Crystal, Case, Theory, Remark, Preferred charge state in the p-type limit (Fermi level at the In0.5Ga0.5As VBM) [e], Thermodynamically stable charge state at EF = E_CBM in In0.5Ga0.5As [e]
near-interface O vacancy in Al2O3/In0.5Ga0.5As(110), "0.3 Å into the amorphous Al2O3 from interface 1, the upper (110) face of In0.5Ga0.5As against Al2O3, at a site bonded to 2 Al + 1 Ga", HISS, one site in one model; shallow levels aren't counted; includes a wider rearrangement of the stack; the carrier is trapped on other atoms nearby, 1, 0.00
P vacancy decorated with F near the interface of a pseudomorphic In0.5Ga0.5As layer on InP(001), "z = 2.3 Å into InP, with z = 0 at interface 1", HSE06 hybrid DFT, one site in one model; shallow levels aren't counted; includes a wider rearrangement of the stack, 2, 0.00